Simulation summary

We ran TASK on substitutional arsenic on the sulfur site (AsS) (7-fold site) in dicesium trisulfide (Cs2S3) (Cmc21) (16.7% As doping) and found that its total magnetic moment per cell is 1 μ_B and its largest atomic spin magnetic moment is 0.268 μ_B.
When a neutral germanium-site vacancy (VGe) (site 3 of 4) in Ge2Si5 (Cm) (periodic cell with 42 atoms) is calculated with RPBE, the total magnetic moment per cell is 0.041 μ_B and the largest atomic spin magnetic moment is 0.004 μ_B.